First-principles data

We ran r²SCAN on InP (F-43m) (in hydrostatic tension) and found that its triaxial modulus 3B (three times the bulk modulus) is 204 GPa.
When Cu (Fm-3m) (triaxial tension, σ_1 = σ_2 = σ_3) is calculated with r²SCAN, the triaxial modulus 3B (three times the bulk modulus) is 489 GPa.